According to GGA-PBEsol, the (1 1 0) surface plane of CsCl-type FeAl (10.2 Å film) has a net spin moment of 0.65 Bohr magnetons per atom. According to GGA-PBEsol, a slab cut parallel to the (001) plane of Cr (about 10 Å thick, with Fe for the outermost Cr) (remark: doubtful) has a net spin moment of 0.50 Bohr magnetons per atom.